First-principles data

HgPb2S5Sn2 (space group Cm) by DFT-PBEsol -> crystallographic density D_x 7.008 g/cm^3, average nearest-neighbor distance 2.778 Å, unit-cell edge length a 13.53 Å, b lattice parameter 4.043 Å, c lattice constant 9.880 Å, lattice angle β of the conventional cell 117.4 °
AuZn5 (space group Cmmm) by DFT (r2SCAN) -> crystallographic density D_x 9.887 g/cm^3, average nearest-neighbor distance 2.696 Å, unit-cell edge length a 3.865 Å, b lattice parameter 11.84 Å, c lattice constant 3.845 Å, mean bond length between the Au site and its 12 nearest neighbours 2.768 Å
AgAuCs6S2 (space group P-6m2) by hybrid DFT (HSE06) -> crystallographic density D_x 3.420 g/cm^3, average nearest-neighbor distance 3.487 Å, unit-cell edge length a 8.708 Å, c lattice constant 8.622 Å, mean bond length between the S site and its 6 nearest neighbours 3.271 Å
Br3La (space group R-3) by HSE06+D3 -> crystallographic density D_x 3.759 g/cm^3, average nearest-neighbor distance 2.942 Å, unit-cell edge length a 7.668 Å, c lattice constant 19.71 Å, mean bond length between the La site and its 6 nearest neighbours 2.944 Å; vs measured: Br3La (P63/m): density = 5.1 g/cm³